Computed values

Compound; Space group; Case; Functional; Remark; Result
a-InGaZnO4 (low density, 5.53 g/cc); -; "H atom (neighbours Zn at 1.65 Å (which has 3 O), In at 1.85 Å (4 O); nearest O at 2.74 and 2.88 Å) at interstitial H (charge -1; as H on metal; nearest metals Zn at 1.7 Å, In at 1.9 Å, Ga at 3.1 Å, Ga at 3.4 Å and Zn at 3.4 Å)"; DFT-r2SCAN; "such values missed their lab check, which had only other elements; a learned potential made the glass; usually not the lowest form at this charge"; "²H quadrupole coupling constant C_Q 0.078 MHz; quadrupole asymmetry parameter η 0.18"
gaseous InF2(OH); -; name: difluoro(hydroxo)indium; binary-encounter-Bethe (BEB) theory on Hartree-Fock orbitals with an ωB97M-V threshold; not checked against measurements; "rate coefficient for ionization by electron impact (Maxwell–Boltzmann distribution, k_BT_e = 2 eV) 3e-17 m³/s; rate coefficient for ionization by electron impact (Maxwell–Boltzmann distribution, k_BT_e = 3 eV) 4.1e-16 m³/s; rate coefficient for ionization by electron impact (Maxwell–Boltzmann distribution, k_BT_e = 5 eV) 4.1e-15 m³/s; rate coefficient for ionization by electron impact (Maxwell–Boltzmann distribution, k_BT_e = 10 eV) 3e-14 m³/s"
cubic RuSi; Pm-3m, #221; freestanding (110) thin film (t = 0.82 nm), 4 ML, T = 300 K, I ∥ [1-10]; RPBE on rescaled r²SCAN geometries; not checked against measurements; "conductance per unit width in the ballistic limit (Fermi energy shifted by -0.2 eV) 6.75 G₀/nm; conductance per unit width in the ballistic limit (Fermi energy shifted by -0.1 eV) 6.80 G₀/nm; conductance per unit width in the ballistic limit (Fermi energy shifted by +0.1 eV) 6.20 G₀/nm; conductance per unit width in the ballistic limit (Fermi energy shifted by +0.2 eV) 5.81 G₀/nm"
HCHO(ads) → CH2(ads) + O(ads) on CoSi2(111) (Si termination, Si precoverage 16.1 nm⁻²); -; periodic surface cell of 1.12 square nanometres; harmonic transition-state theory on RPBE//rev-vdW-DF2; -; "log10 kf(200 °C) in s⁻¹ 2.2; log10 kf(300 °C) in s⁻¹ 4.2; log10 kf(400 °C) in s⁻¹ 5.7; log10(k_rev/s⁻¹) at 300 °C, per site at unit coverages 7.6; log10 of the reaction probability per incident gas molecule at 300 °C -6.1"
gaseous PbO2; -; name: lead dioxide; PBE0-D3(BJ)//ωB97X-D3(BJ); not checked against measurements; "vertical ionization energy 10.48 eV; adiabatic ionization energy (rearranged cation) 7.10 eV; VEA 1.03 eV; AEA 2.29 eV; anion vertical detachment energy 2.80 eV"
gaseous RuI2; -; name: ruthenium diiodide; ωB97M-V//ωB97X-D3(BJ); "not checked against measurements; unsure, as CCSD(T) disagrees"; vertical ionization energy 9.29 eV
amorphous indium-zinc oxide (1:3 In:Zn); -; "Zn atom (neighbours O at 1.90, 1.96 and 1.97 Å; nearest metal Zn at 2.73 Å; 3.1 Å from the defect) at an O vacancy holding one H (charge 0; as H on metal; the missing O was bonded to 2 In and 2 Zn; nearest metals Zn at 2.0 Å, In at 2.1 Å, In at 2.4 Å, Zn at 3.0 Å and Zn at 3.1 Å)"; HSE06 on r²SCAN geometries; "a learned potential made the glass; this form is never the stable one in HSE06"; "spin-up minus spin-down s-electron count in the atomic PAW sphere 0.008 electrons; spin-up minus spin-down p occupancy of the atom's PAW sphere 0.027 electrons; d-projected spin population within the atomic PAW sphere 0.023 electrons"
In-Ga-Zn oxide (amorphous, 2:2:1 metal atomic ratio); -; O atom (bonded to 2 Ga and 1 Zn at 1.85 to 2.00 Å), quenched sample no. 1, free of defects; LAK on r²SCAN geometries; "such values missed their lab check; a learned potential made the glass"; ¹⁷O quadrupolar coupling constant C_Q 4.81 MHz
the gas-phase reaction SiCl(CH3)3 + Si(OH)(NH2)3 → Si(CH3)3(OSi(NH2)3) + HCl; -; "second reactant: a molecular model of a silanol on nitride; surface modeled: silicon nitride"; transition-state theory with Eckart tunneling on PW6B95-D3(BJ)//ωB97X-D3(BJ); not checked against measurements; "log₁₀ of the second-order rate constant (cm³ molecule⁻¹ s⁻¹) in the infinite-pressure limit at 100 °C -28.3; log₁₀ of the second-order rate constant (cm³ molecule⁻¹ s⁻¹) in the infinite-pressure limit at 200 °C -25.7; log₁₀ of the second-order rate constant (cm³ molecule⁻¹ s⁻¹) in the infinite-pressure limit at 300 °C -24.0; log₁₀ of the second-order rate constant (cm³ molecule⁻¹ s⁻¹) in the infinite-pressure limit at 400 °C -22.7"
cubic RhAl; Pm-3m, #221; freestanding (100) thin film (t = 0.74 nm), 5-atomic-layer slab with two Al-terminated surfaces; RPBE on rescaled r²SCAN geometries; functionals differ widely on its moments; "maximum atomic magnetic moment 0.07 Bohr magnetons; lowest site magnetic moment (largest moment taken as positive) -0.07 Bohr magnetons; Σμ_i over all atoms in the 5-atom cell 0.00 Bohr magnetons"
greenockite (CdS); -; Zr-for-Cd substitution, μi = μi(pure element) for every species; rev-vdW-DF2 with HSE06 band edges; not checked against measurements; "defect formation energy with EF halfway between the VBM and CBM -1.88 eV; favoured charge state with the Fermi energy at the middle of the band gap 2 e"
clean (100) surface of TiN; -; "bis(tert-butylimido)bis(dimethylamido)molybdenum adsorbed on a full inhibitor layer of 3-hexyne (bound by hexyne → C6H9* + ½ H2; 2.8 per nm²), 1.78 nm² periodic slab model"; transition-state theory on optB88-vdW//r²SCAN+rVV10; "not checked against measurements; its electronic state is in doubt; with estimated vibrations"; "common logarithm of k_des in s⁻¹ for the molecularly adsorbed species leaving intact at 150 °C 9.4; common logarithm of k_des in s⁻¹ for the molecularly adsorbed species leaving intact at 250 °C 11.4; common logarithm of k_des in s⁻¹ for the molecularly adsorbed species leaving intact at 350 °C 12.7"
α-cristobalite SiO2(101) with 4.9 F per nm²; -; etch step (*O)3SiF + HF(g) + H2O(g) → (*O)2SiF2 + *OH + H2O(g) (HF breaking the Si-O back bond, with H2O as the proton's relay), 1.63 nm² cell; HSE06-D3(BJ)//r²SCAN+rVV10; "not checked against measurements; a better way to the gas may need less"; desorption energy of the gas-phase product 0.59 eV
the reaction Al(CH3CH(CH2)CH3)2(Me-amd)* → Al(CH3CH(CH2)CH3)(Me-amd)* + CH3CH(CH2)CH3* on Al/Ni-terminated NiAl(110); -; Me-amd: N,N'-dimethylacetamidinate; harmonic transition-state theory on rev-vdW-DF2; this method missed its lab check on barriers; "log10 kf(200 °C) in s⁻¹ 10.6; log10 kf(300 °C) in s⁻¹ 11.1; log10 kf(400 °C) in s⁻¹ 11.4; log10(k_rev/s⁻¹) at 300 °C, per site at unit coverages 7.3; log10 of the reaction probability per incident gas molecule at 300 °C 0.0"
monoclinic Sc7Cl10; C2/m, #12; -; optB88-vdW//rev-vdW-DF2; "not checked against measurements; has imaginary modes; open d shells are described poorly without a U"; "harmonic ΔG of formation from Sc(s) + Cl2(g) at 200 °C and 1 bar Cl2 -1.712 eV per atom; harmonic ΔG of formation from Sc(s) + Cl2(g) at 300 °C and 1 bar Cl2 -1.665 eV per atom; harmonic ΔG of formation from Sc(s) + Cl2(g) at 400 °C and 1 bar Cl2 -1.618 eV per atom"
baddeleyite-type HfO2; -; Ni-for-Hf substitution, charge +1, spin 1/2, about C1 symmetry, nucleus: Ni with 6 O at 1.84 to 2.06 Å, part of the defect, 1.95 Å from the atom with the most spin; r²SCAN on HSE06 geometries; "transition-metal guests' couplings missed their lab check; a lower, rearranged state exists; the ground state is unsure; much of the isotropic part may be the PAW potential's error; the orbital term is left out, and may be large"; isotropic ⁶¹Ni hyperfine interaction 16.3 MHz
unsupported 8-cation-layer slab model of the (0001) surface of α-Ga2O3 (corundum, R-3c); -; clean slab, indexed to a 5.0 × 5.0 × 13.4 Å bulk cell; one-shot HSE06 on r²SCAN+rVV10 orbitals and geometries; not checked against measurements; "surface energy σ (mean of both faces) 1.1 J m⁻²; energy relative to the bulk β (C2/m) phase 251.9 meV per cation; energy of the crystal that it was cut from relative to the bulk β (C2/m) phase 72.4 meV per cation"
amorphous indium-gallium oxide (2:1 In:Ga); -; In atom (bonded to 6 O at 2.10 to 2.43 Å) (the higher in coupling of 2 such), quenched sample no. 1, free of defects; r²SCAN with semicore states; "such values missed their lab check, which had only other elements; a learned potential made the glass"; quadrupole coupling constant C_Q of ¹¹⁵In -183 MHz
gas-phase conversion of Al(CH3)2Cl to Al(SiHCl2)(CH3)Cl via silylation by SiH2Cl2 with release of CH4; -; -; PBE0-D3(BJ)//ωB97X-D3(BJ); not checked against measurements; singlet TS enthalpy relative to isolated reactants (T = 298 K) 114.9 kJ/mol
c-Si; -; substitutional Nb atom, q = -1, S = 2/2, without phonon–carrier scattering, n_def = 1×10²⁰ cm⁻³; r²SCAN + T-matrix and Boltzmann transport; "this method missed its lab check on dopants that give free carriers; leaves out scattering by the defect's spin or reorientation"; "mean phonon-defect scattering rate at 1 THz (mass perturbation only) 0.16 ns⁻¹; mean phonon-defect scattering rate at 1.5 THz (mass perturbation only) 1.0 ns⁻¹; mean phonon-defect scattering rate at 2 THz (mass perturbation only) 4.7 ns⁻¹; mean phonon-defect scattering rate at 3 THz (mass perturbation only) 130 ns⁻¹; mean phonon-defect scattering rate at 4 THz (mass perturbation only) 94 ns⁻¹; mean phonon-defect scattering rate at 6 THz (mass perturbation only) 51 ns⁻¹"
tetragonal MoSi2; I4/mmm, #139; In-for-Mo substitution; r²SCAN + defect scattering theory; "not checked against measurements; only the initial slope, as a whole at.% may add far less; may not be converged with the cell's size"; "direction-averaged residual resistivity per atomic percent in the dilute limit 251 μΩ cm per at.%; specific residual resistivity along the a axis (dilute limit) 342 μΩ cm per at.%; specific residual resistivity along the c axis (dilute limit) 70.2 μΩ cm per at.%"
amorphous gallium-zinc oxide (1:2 Ga:Zn); -; "O atom (neighbours Ga at 1.86 Å (which has 4 O), Zn at 1.91 Å (4 O), Zn at 1.93 Å (4 O); 2.41 Å from the defect) at interstitial H (charge -1; as H on metal; nearest metals Zn at 1.6 Å, Zn at 1.6 Å, Zn at 2.6 Å, Zn at 2.8 Å and Zn at 3.5 Å)"; HSE06 ΔSCF on r²SCAN geometries; "not checked against measurements; a learned potential made the glass; usually not the lowest form at this charge; includes a lasting rearrangement of the glass; without the cell's charged background, about 0.2 eV higher per unit of positive charge"; oxygen 1s core-level binding energy minus its mean value in the film without defects -0.15 eV
gas-phase ion-pair formation e⁻ + SiCl2(thf) → SiCl(thf)⁺ + Cl⁻ + e⁻; -; thf: tetrahydrofuran; PBE0-D3(BJ)//ωB97X-D3(BJ); not checked against measurements; thermodynamic threshold (T = 0 K) 6.56 eV
missing O atom with S added, near the boundary of amorphous HfO2 on amorphous In2O3; -; at a depth of 2.0 Å in amorphous HfO2 from interface 1; HISS; "one site in one model; includes a wider rearrangement of the stack; the same calculation in HSE06 missed its lab check"; Fermi level above the amorphous In2O3 VBM at which charge states +4 and +2 have equal formation energy 2.39 eV
reaction Al(Me-amd)(C2H5)2* → Al(C2H5)2* + Me-amd* on Al-terminated RuAl(100); -; Me-amd: N,N'-dimethylacetamidinate; harmonic transition-state theory on r²SCAN+rVV10//rev-vdW-DF2; the same calculation in rev-vdW-DF2 missed its lab check on barriers; "log10 kf(200 °C) in s⁻¹ 3.4; log10 kf(300 °C) in s⁻¹ 5.2; log10 kf(400 °C) in s⁻¹ 6.4; log10(k_rev/s⁻¹) at 300 °C, per site at unit coverages 5.7; log10 of the reaction probability per incident gas molecule at 300 °C 0.0"
amorphous MoO3 with 4.1 OH/nm² (model of the native oxide on Mo); -; "reaction O-[C6H11]* + HfCl4 → O-HfCl3* + [C6H11]Cl at a full inhibitor layer of 3-hexyne (bound by hexyne + H* → C6H11*; 2.7 per nm²), less one molecule per cell,, 1.46 nm² periodic slab model"; optB88-vdW//r²SCAN+rVV10; "not checked against measurements; a structure isn't fully relaxed; from a constrained structure, not a true saddle; one patch of a glass that a learned potential made"; "transition-state energy referenced to the reactants at infinite separation 0.76 eV; activation energy from the adsorbed state 1.88 eV"
TaHCl4 on Al-terminated Al3Ta(110); -; -; rev-vdW-DF2; this method missed its lab check; formation energy referenced to solid Ta and gas-phase HCl and H2 -5.45 eV
reaction Ta((CH3)3CN)(N(CH3)2)(NH)* → Ta((CH3)3CN)(HN(CH3)2)N* on N-terminated ε-TaN(10-11); -; -; rev-vdW-DF2; this method puts whole depositions too far uphill; energy change of the surface reaction, each species adsorbed on its own 0.50 eV
hydroxylated bixbyite In2O3(111) surface with a bridging OH density of 3.4 nm⁻²; -; "reaction O-ZnEt* + H2O → O-Zn(OH)* + C2H6 (co-reactant's ligand exchange; following O-H* + ZnEt2 → O-ZnEt* + C2H6; the grafted Zn is bonded to one O and one OH of the surface), 1.78 nm² simulation cell"; transition-state theory on HSE06-D3(BJ)//r²SCAN+rVV10; r2SCAN+rVV10 missed its lab check on barriers; log10 k_ads→TS (k in s⁻¹) at 400 °C 3.6
O_i in a-In-Ga-Zn-O (In:Ga:Zn = 4:1:1); -; O_a–O_b peroxo species when q = 0, r(O_a–In) = 2.15, 2.37 Å, r(O_b–In) = 2.15, 2.28, 2.38 Å; DFT-r2SCAN; "a learned potential made the glass; not checked against measurements, and a related check on crystals missed; a single hole may be bound too weakly; one site in one model"; U_eff -0.58 eV
gaseous RhCp(CO); -; name: carbonyl(cyclopentadienyl)rhodium; CCSD(T)//ωB97X-D3(BJ); not checked against measurements; anion vertical detachment energy 1.97 eV
Cu(111): O2* → 2 O*; -; -; RPBE//rev-vdW-DF2; not checked against measurements; energy change of the surface reaction, each species adsorbed on its own -2.35 eV